Crystal	Symmetry	Theory	Remark	net magnetization [μB per atom]
silver molybdate	#227	hybrid DFT (HSE06)	-	0.00
Mn2FeB2	#65	DFT (r2SCAN)	-	1.34
bismuth diselenide	#12	vdW-DF-cx	-	0.00
BaGa2Si2O8	C2/c	DFT (r2SCAN)	-	0.00
TmBiTe3	R3m	r²SCAN+U+rVV10	4f moments left out	0.00
BeZnGe2As4	#82	hybrid DFT (HSE06)	-	0.00
VMo2O6	#136	DFT (r2SCAN)	-	0.00
LiZr31Ga16	#42	DFT (r2SCAN)	the magnetic order is undecided	0.00
YMnW2O8	P-1	r²SCAN+U	-	0.00
Ga15Sn8IrO32	#1	DFT (r2SCAN)	-	0.00
LuCuO2	#166	DFT (r2SCAN)	-	0.00
CsTl3Bi2	#12	r²SCAN+rVV10	-	0.00
CaCu2O4	#88	DFT (r2SCAN)	-	0.00
rhombohedral K2Sn2O3	#166	rev-vdW-DF2	-	0.00
Cu4ScRh3(SO4)8	C2/m	hybrid DFT (HSE06)	-	0.00
GdNiIn5	#123	DFT (r2SCAN)	-	0.00